With DFT (r2SCAN), we obtain for Nb3WMo4 [No. 123] a states at the Fermi level of 0.52 per eV per atom.

Calculations on Hf6RhIr5 [C2/m] with DFT (r2SCAN) yield a states at the Fermi level of 0.36 per eV per atom.